DFT results

Mo(HN(CH3)2)(N(CH3)2)2(NH2) adsorbed on Mo/N-terminated β-Mo2N(001) by RPBE//rev-vdW-DF2 (remark: the same calculation in rev-vdW-DF2 missed its lab check) -> ΔE_form (ref. Mo(s), CH₄(g), NH₃(g), H₂(g)) 6.56 eV
B₄C (Cm), Ge_C center, Wyckoff 2a site with 6 B neighbours, mean distance 1.74 Å, chemical potentials set to the elemental phases by rev-vdW-DF2 with HSE06 band edges (remark: not checked against measurements) -> E_form (EF at midgap) 2.64 eV, most stable charge state with the Fermi level at midgap 0.00 e